When Cs5CuPoO2 in P4/mmm is calculated with r²SCAN+rVV10, the hull distance is 0.0 meV atom⁻¹, the cohesive energy per atom is 2.99 eV/atom, the crystal density is 4.80 g/cc and the formation energy per atom including spin-orbit coupling is -1.173 eV/atom.

When LaAuTe2 in Pm is calculated with HSE06, the computed bandgap energy is 0.50 eV.